[MACE-MPA-0 (machine-learned potential)] Ba-Pt-Ga-Sn compound BaPtGaSn2 (space group Imm2): bulk modulus B = 54 GPa
[PET-OMat-S (machine-learned potential)] K2Mg2SbBi (space group P4mm): bulk modulus B = 20 GPa
[PBEsol] Na3H2F (space group Immm): bulk modulus B = 30 GPa
[SevenNet-0+D3(BJ) (machine-learned potential)] ZnCd2O3 (space group Cmc21): bulk modulus B = 112 GPa
[LDA] Mg2SiGeO6 (space group R3): bulk modulus B = 204 GPa
[PBEsol] Mg5PdSn (space group P4/mmm): bulk modulus B = 54 GPa
[LDA] cesium yttrium thallium telluride (CsY2TlTe4) (space group P-6m2): bulk modulus B = 37 GPa
[r2SCAN] ordered NbAs0.5P0.5 (space group Pc): bulk modulus B = 183 GPa
[PET-OMAD-S (machine-learned potential)] A15 SnZr3: bulk modulus B = 95 GPa
[PBEsol] indium gallium aluminum arsenide (In2Ga2AlAs5) (space group Imm2): bulk modulus B = 63 GPa
[PET-OMat-S (machine-learned potential)] Hg3In3AsP2Se3 (space group Cm): bulk modulus B = 46 GPa
[MACE-MPA-0 (machine-learned potential)] Sc-Pd-Zn compound Sc2Pd2Zn (space group Immm): bulk modulus B = 89 GPa
[PET-OMat-S (machine-learned potential)] Y-Fe-Hg compound Y3Fe2Hg (space group P4/mmm) (remark: not the ground state): bulk modulus B = 51 GPa
[PBEsol] HfTi2Au2NiAl3 (space group Amm2): bulk modulus B = 149 GPa
[PBEsol] zirconium molybdenum nitride (ZrMoN2) (space group P-6): bulk modulus B = 282 GPa
[PBEsol] scandium tantalum niobium oxide (Sc6TaNbO2) (space group Fm-3m): bulk modulus B = 115 GPa
[LDA] indium cadmium fluoride (In2CdF4) (space group I4/mmm): bulk modulus B = 50 GPa
[PET-OMat-S (machine-learned potential)] potassium rubidium beryllium phosphide (KRb3BeP2) (space group R3m): bulk modulus B = 15 GPa
[MACE-MPA-0 (machine-learned potential)] Nb-Zn compound Nb2Zn (space group P4/nmm): bulk modulus B = 137 GPa
[r2SCAN] Na2KSbSe3S (space group Cm): bulk modulus B = 14 GPa
[HSE06] CoPtH6 (space group R-3): bulk modulus B = 49 GPa
[rVV10] TaHf2S3Te3 (space group P3m1): bulk modulus B = 35 GPa
[BLYP] rubidium sodium rhodium hydride (Rb2NaRhH6) (space group P-3m1): bulk modulus B = 11 GPa
[rVV10] magnesium niobium iodide (MgNbI4) (space group R-3m): bulk modulus B = 24 GPa
[SevenNet-0 (machine-learned potential)] Mg6CdO7 (space group I4/mmm): bulk modulus B = 149 GPa
[SevenNet-l3i5 (machine-learned potential)] potassium sodium gold sulfide (KNa2AuS2) (space group Pnnm) (remark: doubtful: it relaxed to a cell whose proportions differ from the given one's by over 8%): bulk modulus B = 20 GPa
[rVV10] magnesium platinum oxide (MgPt3O8) (space group R-3m): bulk modulus B = 75 GPa
[r2SCAN] ordered Sr0.5Ca0.5S (space group R-3m): bulk modulus B = 57 GPa
[SevenNet-0 (machine-learned potential)] ordered W0.5Mo2.5Al (space group P-4m2): bulk modulus B = 247 GPa
[SevenNet-0 (machine-learned potential)] Ca4SeSF4 (space group C2/m): bulk modulus B = 60 GPa
[rVV10] ordered HfTe2.5Se0.5 (space group Pm): bulk modulus B = 38 GPa
[PET-OMAD-S (machine-learned potential)] Zn4Cd2Se3Te3 (space group P3m1): bulk modulus B = 50 GPa